Calculated properties

Within rev-vdW-DF2//r²SCAN+rVV10, tricarbonyl(trimethylenemethane)ruthenium adsorbed on noncrystalline SiO₂ with a surface Si-CH₃ concentration of 4.1 per nm² (lateral cell area: 1.45 nm²) (remark: not checked against measurements; one patch of a glass that a learned potential made; the slab may have a lower form) is found to have a molecular adsorption energy (negative if bound) of -0.48 eV.

Within rev-vdW-DF2//r²SCAN+rVV10, HfCl4 adsorbed on a full inhibitor layer of butylamine (bound by BuNH2 → C4H10N* + ½ H2; 6.1 per nm²) on W (110), bare (lateral cell area: 1.48 nm²) (remark: not checked against measurements) is found to have a molecular adsorption energy (negative if bound) of -0.30 eV.

FC6H4NH2 adsorbed on Cu (111), bare (lateral cell area: 0.88 nm²) was studied in r²SCAN+rVV10, where its molecular adsorption energy (negative if bound) equals -1.18 eV.

Bis(ethylcyclopentadienyl)ruthenium adsorbed on a full inhibitor layer of dichlorodimethylsilane (bound by SiMe2Cl2 + H* → SiC2H6Cl* + HCl; 2.6 per nm²) on amorphous Si3N4 with 4.3 NH2 and 4.3 NH per nm² (1.16 nm² cell) was studied in optB88-vdW//r²SCAN+rVV10 (remark: not checked against measurements; one patch of a glass that a learned potential made; the slab has a lower form), where its molecular adsorption energy (negative if bound) equals -1.10 eV.

Bis(cyclopentadienyl)dimethylhafnium adsorbed on amorphous Ta2O5 with 4.7 OH per nm² (1.27 nm² cell) was studied in optB88-vdW//r²SCAN+rVV10 (remark: not checked against measurements; one patch of a glass that a learned potential made; the slab has a lower form), where its molecular adsorption energy (negative if bound) equals -1.49 eV.

Within rev-vdW-DF2//r²SCAN+rVV10, tetrakis(dimethylamido)hafnium adsorbed on a full inhibitor layer of 3-hexyne (bound by hexyne → C6H9* + ½ H2; 3.4 per nm²), less one molecule per cell, on bare Co(0001) (1.47 nm² cell) (remark: not checked against measurements) is found to have a molecular adsorption energy (negative if bound) of -0.71 eV.

Within r²SCAN+rVV10, GeH4 adsorbed on a-HfO₂ with an OH site density of 6.7 sites/nm² (lateral cell area: 1.19 nm²) (remark: not checked against measurements; one patch of a glass that a learned potential made) is found to have a molecular adsorption energy (negative if bound) of -0.41 eV.

MoCl5 adsorbed on a full inhibitor layer of acetone (bound by acetone → C3H5O* + ½ H2; 4.6 per nm²), less one molecule per cell, on Mo (110), bare (lateral cell area: 1.54 nm²) was studied in optB88-vdW//r²SCAN+rVV10 (remark: not checked against measurements; the inhibitors move aside, over an unknown barrier), where its molecular adsorption energy (negative if bound) equals -4.42 eV.

Within RPBE//r²SCAN+rVV10, Hf(NO3)4 adsorbed on clean (100) surface of TiN (lateral cell area: 1.16 nm²) (remark: not checked against measurements; a lower, reacted state exists; the adsorbed molecule has a nearly broken bond) is found to have a molecular adsorption energy (negative if bound) of -1.58 eV.

Within optB88-vdW//r²SCAN+rVV10, (2,4-dimethylpentadienyl)(ethylcyclopentadienyl)ruthenium adsorbed on a full inhibitor layer of acetylacetone (enol) (bound by Hacac → C5H7O2* + ½ H2; 2.5 per nm²), less one molecule per cell, on Ru (0001), bare (lateral cell area: 1.57 nm²) (remark: not checked against measurements) is found to have a molecular adsorption energy (negative if bound) of -1.17 eV.

Within r²SCAN+rVV10, tricarbonyl(trimethylenemethane)ruthenium adsorbed on a full inhibitor layer of ethanol (bound by EtOH + OH* → C2H5O* + H2O; 5.6 per nm²) on Cu₂O(100) slab with 5.6 bridge-bonded OH per nm² (native Cu oxide model) (lateral cell area: 1.43 nm²) (remark: not checked against measurements) is found to have a molecular adsorption energy (negative if bound) of -0.40 eV.

Within r²SCAN+rVV10, MoO2Cl2 adsorbed on a full inhibitor layer of phenol (bound by phenol + OH* → C6H5O* + H2O; 3.6 per nm²) on a-Al₂O₃ with an OH site density of 7.2 sites/nm² (lateral cell area: 1.11 nm²) (remark: not checked against measurements; one patch of a glass that a learned potential made; the slab has a lower form) is found to have a molecular adsorption energy (negative if bound) of -0.59 eV.